First-principles data

## rutile (titania), substitutional Al impurity at the Ti site, charge +1, spin 1, about Cs symmetry, nucleus: O with 3 Ti at 1.92 to 2.04 Å, 2.75 Å from the atom with the most spin, mean of 2 alike
HSE06 hybrid DFT results
p-orbital spin population in the atom's PAW sphere: 0.045 electrons

## gaseous Ni(OH)(Me-amd), name: (N,N'-dimethylacetamidinato)(hydroxo)nickel
binary-encounter-Bethe (BEB) theory on Hartree-Fock orbitals with an ωB97M-V threshold results
remark: not checked against measurements; Hartree-Fock's electronic state may differ from DFT's
⟨σ_ion v⟩ for Maxwellian electrons at kT_e = 2 eV: 5.6e-16 m³/s
⟨σ_ion v⟩ for Maxwellian electrons at kT_e = 3 eV: 3.6e-15 m³/s
⟨σ_ion v⟩ for Maxwellian electrons at kT_e = 5 eV: 2.1e-14 m³/s
⟨σ_ion v⟩ for Maxwellian electrons at kT_e = 10 eV: 1.1e-13 m³/s

## the reaction CNH* → NH* + C* on Si/Ti-terminated C54-TiSi2(131) (axes a < b < c)
harmonic transition-state theory on optB88-vdW//rev-vdW-DF2 results
remark: the same calculation in rev-vdW-DF2 missed its lab check on barriers
log10 of the rate constant of the forward reaction in s⁻¹ at 200 °C: 1.3
log10 of the rate constant of the forward reaction in s⁻¹ at 300 °C: 3.5
log10 of the rate constant of the forward reaction in s⁻¹ at 400 °C: 5.0

## gaseous Li(MeCp)⁺, doublet, cation of: (methylcyclopentadienyl)lithium
ωB97X-D3(BJ) results
Hirshfeld atomic charge of Li: 0.58 e
total Hirshfeld charge of the CH₃C₅H₄ fragment: 0.42 e
integrated spin density on the Li atom (Hirshfeld partitioning): 0.04
Hirshfeld spin on the C₅H₄Me ligand: 0.96

## amorphous Si3N4 with 4.3 NH2 and 4.3 NH per nm², reaction N-H* + MoCl5 → N-MoCl4* + HCl at a full inhibitor layer of butanoic acid (bound by nPrCOOH + NH2* → C4H7O2* + NH3; 4.3 per nm²), less one molecule per cell,, 1.16 nm² cell, gas at 10 Pa
transition-state theory on r2SCAN+rVV10 results
remark: not checked against measurements; from a constrained structure, not a true saddle; its edge-sharing tetrahedra may be unusually reactive; one patch of a glass that a learned potential made; the slab has a lower form; the true top may be higher; with estimated vibrations
activation energy of the reaction from the adsorbed state, from the local Arrhenius slope at 400 °C: 1.35 eV
log10 of the prefactor of the reaction from the adsorbed state in s⁻¹ at 400 °C: 13.2
log10(k/s⁻¹) from the adsorbed state at 400 °C: 3.1
log10 of the reaction probability at 400 °C: -8.8

## the gas-phase reaction Rh(EtCp)(chd) → Rh(cyclo[CH2CHCHCHCHCH]) + cyclo[C(CH2CH3)CHCH2CHCH], chd: 1,3-cyclohexadiene
PBE0-D3(BJ) results
remark: the same calculation in ωB97M-V missed its lab check on main-group barriers; the saddle lies below the separated products; a bond opens before this saddle, over an unknown barrier
activation enthalpy at 298 K (one step): 280.9 kJ mol⁻¹
Eyring activation entropy at 298 K and 1 bar (single step): 0 J/(mol K)

## aqueous cleavage of the Ge-S bond of Ge(OH)3-SGeH3 (a cluster model of sulfur-passivated germanium) by water, 3 additional explicit water molecules, pure water, associative pathway, not the lowest one found
r2SCAN-D4/SMD//B3LYP-D4 results
remark: this method missed its lab check
free energy of activation ΔG_act (25 °C, max. rise from reactants or any prior minimum): 76.5 kJ mol⁻¹

## wurtzite aluminum nitride (No. 186), substitutional O impurity at the N site paired with a substitutional Ga impurity at the Al site, charge -1, atom: Al with 1 O at 1.76 Å and 3 N at 1.87 to 1.89 Å, 1.8 Å from the defect
r2SCAN meta-GGA results
Al Bader charge q (ground state): 2.42 e
change in Al Bader charge relative to the perfect crystal: 0.01 e

## reaction AlH2(Cp)* → AlH2* + (Cp)* on Al/Co-terminated CoAl(110)
r2SCAN+rVV10//rev-vdW-DF2 results
remark: this method puts whole depositions too far uphill; the slab's lower magnetic state isn't used
ΔEr (each adsorbed species calculated separately): 0.36 eV

## gas-phase dissociative ionization e⁻ + Mo(CO)5(PMe3) → Mo(CO)4(PMe3) + CO⁺ + 2 e⁻
PBE0-D3(BJ)//ωB97X-D3(BJ) results
remark: not checked against measurements
thermochemical threshold at 0 K: 15.79 eV

## gaseous FeF2
PBE0-D3(BJ) results
μ: 0.00 D
energy of the highest occupied molecular orbital: -8.04 eV
calculated HOMO–LUMO gap: 4.74 eV
ZPE: 10.0 kJ mol⁻¹
standard molar entropy at 298 K: 268 J/(mol K)
wavenumber of the strongest IR-active mode in the harmonic approximation: 767 cm⁻¹

## 4H-SiC (P63mc), Ti on Si's site next to a vacancy of C, 4H polytype, charge -1, spin 1/2, on the hexagonal site of C and the quasi-cubic site of Si, about Cs symmetry, nucleus: Ti with 3 C at 2.07 to 2.19 Å and 1 Si at 2.63 Å, part of the defect and with the most spin
HSE06 hybrid DFT results
local spin population from Voronoi analysis: 0.327 electrons
spin-up minus spin-down s occupation in the atom's PAW sphere: 0.003 electrons
p-orbital spin population in the atom's PAW sphere: 0.032 electrons
integrated d spin density inside the atomic PAW sphere: 0.202 electrons